Within r2SCAN meta-GGA, a neutral N self-interstitial (N_i) in MoTaCN (space group P3m1) (32 atoms per supercell) is found to have a largest displacement of a host atom of 0.468 Å.
Within HSE06 hybrid DFT, an Ag substitutional on Ni (AgNi) in ZnNiAs (space group F-43m) (substituted fraction x = 1/8) is found to have a mean density of states in a window of roughly ±0.4 eV centred on EF of 0.294 states/eV per atom.
The (110) surface of Ca2BiF (space group P21/c) (10.6 Å film) was studied in HSE06 hybrid DFT, where its conduction band minimum below the vacuum level equals 2.9 eV.
A Zn substitutional on Co (ZnCo) in AuNi2CoN (space group P4/mmm) (substituted fraction x = 1/6) was studied in DFT (PBEsol), where its mean density of states in a window of roughly ±0.4 eV centred on EF equals 1.043 states/eV per atom, its near-EF spin polarization equals -39.46 %, its total spin magnetic moment of the cell equals 8.711 Bohr magnetons and its max. atomic spin moment ms equals 1.259 Bohr magnetons.
Within HSE06 hybrid DFT, a neutral As monovacancy (VAs) (next to 4 Al) in Al5InAs6 (space group C2) (48 atoms per supercell) is found to have an average outward relaxation of the first-neighbor shell around the defect of -0.207 Å and a largest displacement of a host atom of 0.512 Å.
The (11-20) surface of CsInVCl6 (space group P312) (9.8 Å film) was studied in DFT (PBEsol) (remark: not the ground state; doubtful: the cells may differ in a second way, such as a distortion that only some of them made, so their differences needn't come from the stated change), where its max. atomic spin moment ms equals 2.142 Bohr magnetons.
An In substitutional on Sn (InSn) in SnGa2I6 (space group R3) (substituted fraction x = 1/4) was studied in HSE06+D3(BJ), where its calculated max. energy gap near EF equals 1.394 eV, its calculated energy separation between the highest filled and lowest empty states equals 0.727 eV, its total spin magnetic moment of the cell equals 1 Bohr magnetons and its max. atomic spin moment ms equals 0.336 Bohr magnetons.
Within SCAN+rVV10, VMgN2(11-20) surface (space group R-3m) (7.2 Å slab) (remark: doubtful: it includes the strain energy of another functional's geometry) is found to have a surface energy of 2.4 J m⁻².
Within r2SCAN meta-GGA, an I substitutional on Te (ITe) (site 1 of 2) in Sc6As2Te3Se (space group P-1) (substituted fraction x = 1/9) is found to have a mean density of states in a window of roughly ±0.4 eV centred on EF of 0.512 states/eV per atom.
Within N12, ZnCd2PbSe4(010) surface (space group Cm) (10.6 Å slab) is found to have a conduction band minimum below the vacuum level of 3.7 eV.
Within r2SCAN+D4, an As substitutional on Se (AsSe) in Ga2Se2Te (space group I4_1md) (substituted fraction x = 1/12) (remark: doubtful: it includes the strain energy of another functional's geometry) is found to have a ΔE_sub of 1.7 eV.
Within r2SCAN meta-GGA, Rh3TaTi2(110) surface (space group P4/mmm) (8.2 Å slab) is found to have a mean density of states in a window of roughly ±0.2 eV centred on EF of 0.889 states/eV per atom.